DFT results

Task: estimate the HSE06 result for UOBr3 (P42/mnm).
Answer: calculated band gap 2.56 eV

Task: estimate the r2SCAN result for YScNi2Al4 (Amm2).
Answer: absorption of a small sphere in water (400 to 700 nm) 18 μm²/μm³ and absorption of a small sphere in water (700 to 1350 nm) 4.8 μm²/μm³

Q: What does r2SCAN + spin-orbit coupling give for LiTl₃Te₂S₆ (C2/m)?
A: The r2SCAN gap with the coupling is 0.29 eV.

Task: estimate the r2SCAN result for NbFeIrAl (F4̄3m).
Answer: formation energy -0.56 eV per atom